Computed values

According to DFT-r2SCAN, Pt2RhCo5 in #107 has a n(Co 3d) per atom summed over filled states of 7.6, a centroid of the occupied Co 3d PDOS (EF = 0) of -2.97 eV, a n(Rh 4d) per atom summed over filled states of 8.3, a centroid of the occupied Rh 4d PDOS (EF = 0) of -3.05 eV, a n(Pt 5d) per atom summed over filled states of 9.0 and a centroid of the occupied Pt 5d PDOS (EF = 0) of -3.93 eV.
At the DFT-r2SCAN level, Ti4Mn2Ga5 in P2/m shows a n(Ti 3d) per atom summed over filled states of 3.0, a centroid of the occupied Ti 3d PDOS (EF = 0) of -1.49 eV, a n(Mn 3d) per atom summed over filled states of 5.6, a centroid of the occupied Mn 3d PDOS (EF = 0) of -3.02 eV, a n(Ga 4s) per atom summed over filled states of 1.1 and a centroid of the occupied Ga 4s PDOS (EF = 0) of -6.67 eV.
At the r2SCAN+U level, Fe2Se3O12 in #14 shows a n(Fe 3d) per atom summed over filled states of 5.6, an occupied Fe 3d band centre relative to the VBM of -5.61 eV, a n(Se 4p) per atom summed over filled states of 1.4, an occupied Se 4p band centre relative to the VBM of -5.46 eV, a n(O 2p) per atom summed over filled states of 4.9 and an occupied O 2p band centre relative to the VBM of -2.34 eV.
According to r2SCAN+rVV10, Nb3Te4 in P63/m has a n(Nb 4d) per atom summed over filled states of 4.4, a centroid of the occupied Nb 4d PDOS (EF = 0) of -2.35 eV, a n(Te 5s) per atom summed over filled states of 1.7, a centroid of the occupied Te 5s PDOS (EF = 0) of -11.81 eV, a n(Te 5p) per atom summed over filled states of 4.2 and a centroid of the occupied Te 5p PDOS (EF = 0) of -3.54 eV.
At the DFT-r2SCAN level, W5Nb5Ta2 in #12 shows a n(Ta 5d) per atom summed over filled states of 4.0, a centroid of the occupied Ta 5d PDOS (EF = 0) of -1.84 eV, a n(Nb 4d) per atom summed over filled states of 4.3, a centroid of the occupied Nb 4d PDOS (EF = 0) of -1.97 eV, a n(W 5d) per atom summed over filled states of 4.9 and a centroid of the occupied W 5d PDOS (EF = 0) of -2.16 eV.
According to DFT-r2SCAN, NiFe2B in #82 has a n(Fe 3d) per atom summed over filled states of 6.7, a centroid of the occupied Fe 3d PDOS (EF = 0) of -3.01 eV, a n(Ni 3d) per atom summed over filled states of 8.8, a centroid of the occupied Ni 3d PDOS (EF = 0) of -2.68 eV, a n(B 2p) per atom summed over filled states of 2.9 and a centroid of the occupied B 2p PDOS (EF = 0) of -4.58 eV.
According to DFT-r2SCAN, VRhPdS4 in #74 has a n(S 3p) per atom summed over filled states of 4.5 and a centroid of the occupied S 3p PDOS (EF = 0) of -4.03 eV.
According to DFT-r2SCAN, Pd5RhFe4 in #12 has a n(Fe 3d) per atom summed over filled states of 6.5, a centroid of the occupied Fe 3d PDOS (EF = 0) of -3.54 eV, a n(Rh 4d) per atom summed over filled states of 8.4, a centroid of the occupied Rh 4d PDOS (EF = 0) of -2.59 eV, a n(Pd 4d) per atom summed over filled states of 9.3 and a centroid of the occupied Pd 4d PDOS (EF = 0) of -3.36 eV.
According to DFT-r2SCAN, Zr3Rh2IrZn3 in P-62m has a n(Zn 3d) per atom summed over filled states of 9.9 and a centroid of the occupied Zn 3d PDOS (EF = 0) of -7.24 eV.
At the DFT-r2SCAN level, SnRuCa4 in #15 shows a n(Ru 4d) per atom summed over filled states of 8.0, a centroid of the occupied Ru 4d PDOS (EF = 0) of -1.57 eV, a n(Sn 5s) per atom summed over filled states of 1.7, a centroid of the occupied Sn 5s PDOS (EF = 0) of -7.19 eV, a n(Sn 5p) per atom summed over filled states of 4.4 and a centroid of the occupied Sn 5p PDOS (EF = 0) of -1.70 eV.
According to DFT-r2SCAN, Ni2NdSb2 in #129 has a n(Nd 5d) per atom summed over filled states of 2.4, a centroid of the occupied Nd 5d PDOS (EF = 0) of -2.68 eV, a n(Ni 3d) per atom summed over filled states of 9.0, a centroid of the occupied Ni 3d PDOS (EF = 0) of -1.98 eV, a n(Sb 5s) per atom summed over filled states of 1.6 and a centroid of the occupied Sb 5s PDOS (EF = 0) of -10.19 eV.
At the r2SCAN+U+rVV10 level, C2H7MnO8P in P21/c shows a n(Mn 3d) per atom summed over filled states of 5.2, an occupied Mn 3d band centre relative to the VBM of -1.93 eV, a n(H 1s) per atom summed over filled states of 0.4, an occupied H 1s band centre relative to the VBM of -7.94 eV, a n(C 2p) per atom summed over filled states of 2.2 and an occupied C 2p band centre relative to the VBM of -6.53 eV.
At the r2SCAN+rVV10 level, C4H6CuO6 in P21/c shows a n(Cu 3d) per atom summed over filled states of 9.2, an occupied Cu 3d band centre relative to the VBM of -1.93 eV, a n(H 1s) per atom summed over filled states of 0.5, an occupied H 1s band centre relative to the VBM of -6.01 eV, a n(C 2p) per atom summed over filled states of 2.2 and an occupied C 2p band centre relative to the VBM of -6.20 eV.
At the DFT-r2SCAN level, Zr2Pd9Au in P4/mmm shows a n(Zr 4d) per atom summed over filled states of 2.7, a centroid of the occupied Zr 4d PDOS (EF = 0) of -3.12 eV, a n(Pd 4d) per atom summed over filled states of 9.3, a centroid of the occupied Pd 4d PDOS (EF = 0) of -2.80 eV, a n(Au 5d) per atom summed over filled states of 9.7 and a centroid of the occupied Au 5d PDOS (EF = 0) of -3.88 eV.
According to r2SCAN+rVV10, Rb3SiPo3 in #12 has a n(Rb 4p) per atom summed over filled states of 6.0, an occupied Rb 4p band centre relative to the VBM of -11.30 eV, a n(Si 3p) per atom summed over filled states of 2.5, an occupied Si 3p band centre relative to the VBM of -3.70 eV, a n(Po 6p) per atom summed over filled states of 4.8 and an occupied Po 6p band centre relative to the VBM of -1.25 eV.
According to r2SCAN+rVV10, TiS2 in #166 has a n(Ti 3d) per atom summed over filled states of 2.6, a n(S 3p) per atom summed over filled states of 4.5 and an occupied S 3p band centre relative to the VBM of -3.01 eV.
At the DFT-r2SCAN level, Ag2Y in #139 shows a n(Y 4d) per atom summed over filled states of 2.3, a centroid of the occupied Y 4d PDOS (EF = 0) of -2.20 eV, a n(Ag 4d) per atom summed over filled states of 9.8 and a centroid of the occupied Ag 4d PDOS (EF = 0) of -5.19 eV.
At the DFT-r2SCAN level, Cu3Au-type Ir3Ta shows a n(Ta 5d) per atom summed over filled states of 3.8, a centroid of the occupied Ta 5d PDOS (EF = 0) of -3.94 eV, a n(Ir 5d) per atom summed over filled states of 7.9 and a centroid of the occupied Ir 5d PDOS (EF = 0) of -3.68 eV.
At the DFT-r2SCAN level, PaInGe2O8 in #119 shows a n(O 2p) per atom summed over filled states of 4.9 and an occupied O 2p band centre relative to the VBM of -1.95 eV.
According to DFT-r2SCAN, Ru3YbBa4O12 in #8 has a n(Ru 4d) per atom summed over filled states of 5.8, an occupied Ru 4d band centre relative to the VBM of -4.37 eV, a n(O 2p) per atom summed over filled states of 5.0 and an occupied O 2p band centre relative to the VBM of -3.74 eV.
At the DFT-r2SCAN level, Cr2MgRaO8 in #164 shows a n(Cr 3d) per atom summed over filled states of 3.9, an occupied Cr 3d band centre relative to the VBM of -3.76 eV, a n(O 2p) per atom summed over filled states of 4.8 and an occupied O 2p band centre relative to the VBM of -2.21 eV.
At the r2SCAN+rVV10 level, ordered Cs0.5Rb0.25K0.25I in #10 shows a n(Cs 5p) per atom summed over filled states of 6.0, an occupied Cs 5p band centre relative to the VBM of -6.90 eV, a n(Rb 4p) per atom summed over filled states of 6.0, an occupied Rb 4p band centre relative to the VBM of -9.30 eV, a n(K 3p) per atom summed over filled states of 6.0 and an occupied K 3p band centre relative to the VBM of -12.29 eV.
At the DFT-r2SCAN level, CrGd6Si2S14 in #1 shows a n(Gd 5d) per atom summed over filled states of 1.8, a n(Gd 4f) per atom summed over filled states of 7.1, an occupied Gd 4f band centre relative to the VBM of -6.10 eV, a n(Cr 3d) per atom summed over filled states of 4.8, an occupied Cr 3d band centre relative to the VBM of -2.39 eV and a n(Si 3p) per atom summed over filled states of 2.2.
According to DFT-r2SCAN, Mn16GeC4 in #12 has a n(C 2p) per atom summed over filled states of 3.6 and a centroid of the occupied C 2p PDOS (EF = 0) of -4.89 eV.
At the r2SCAN+rVV10 level, Ba5GeO4Br6 in #15 shows a n(O 2p) per atom summed over filled states of 5.2, an occupied O 2p band centre relative to the VBM of -1.30 eV, a n(Br 4p) per atom summed over filled states of 5.8 and an occupied Br 4p band centre relative to the VBM of -1.28 eV.
According to DFT-r2SCAN, BaRh2Sn3 in Cmcm has a n(Ba 5p) per atom summed over filled states of 6.0, a centroid of the occupied Ba 5p PDOS (EF = 0) of -14.16 eV, a n(Rh 4d) per atom summed over filled states of 8.5, a centroid of the occupied Rh 4d PDOS (EF = 0) of -2.64 eV, a n(Sn 5s) per atom summed over filled states of 1.4 and a centroid of the occupied Sn 5s PDOS (EF = 0) of -8.09 eV.
According to DFT-r2SCAN, Co12Hf2B7 in #174 has a n(Hf 5d) per atom summed over filled states of 3.0, a centroid of the occupied Hf 5d PDOS (EF = 0) of -3.46 eV, a n(Co 3d) per atom summed over filled states of 7.8, a centroid of the occupied Co 3d PDOS (EF = 0) of -2.16 eV, a n(B 2p) per atom summed over filled states of 2.7 and a centroid of the occupied B 2p PDOS (EF = 0) of -4.21 eV.
According to DFT-r2SCAN, Co8PrP5 in #59 has a n(Pr 5d) per atom summed over filled states of 2.4, a centroid of the occupied Pr 5d PDOS (EF = 0) of -3.42 eV, a n(Co 3d) per atom summed over filled states of 7.9, a centroid of the occupied Co 3d PDOS (EF = 0) of -2.41 eV, a n(P 3p) per atom summed over filled states of 3.7 and a centroid of the occupied P 3p PDOS (EF = 0) of -5.59 eV.
According to r2SCAN+rVV10, C10H12N2O7 in #1 has a n(C 2p) per atom summed over filled states of 2.5, an occupied C 2p band centre relative to the VBM of -4.91 eV, a n(H 1s) per atom summed over filled states of 0.6, an occupied H 1s band centre relative to the VBM of -5.83 eV, a n(O 2p) per atom summed over filled states of 4.7 and an occupied O 2p band centre relative to the VBM of -3.12 eV.
According to DFT-r2SCAN, La3Pd2In3 in C2/m has a n(La 5d) per atom summed over filled states of 2.1, a centroid of the occupied La 5d PDOS (EF = 0) of -2.08 eV, a n(La 4f) per atom summed over filled states of 0.2, a centroid of the occupied La 4f PDOS (EF = 0) of -1.67 eV, a n(Pd 4d) per atom summed over filled states of 9.2 and a centroid of the occupied Pd 4d PDOS (EF = 0) of -3.49 eV.
According to DFT-r2SCAN, CeLaS2F2 in #99 has a n(Ce 4f) per atom summed over filled states of 1.2, an occupied Ce 4f band centre relative to the VBM of -0.36 eV, a n(S 3p) per atom summed over filled states of 4.6, an occupied S 3p band centre relative to the VBM of -2.84 eV, a n(F 2p) per atom summed over filled states of 5.5 and an occupied F 2p band centre relative to the VBM of -6.66 eV.
At the r2SCAN+rVV10 level, K3HCl2 in #71 shows a n(K 3p) per atom summed over filled states of 6.0, an occupied K 3p band centre relative to the VBM of -12.83 eV, a n(H 1s) per atom summed over filled states of 1.6, an occupied H 1s band centre relative to the VBM of -0.21 eV, a n(Cl 3p) per atom summed over filled states of 5.8 and an occupied Cl 3p band centre relative to the VBM of -2.51 eV.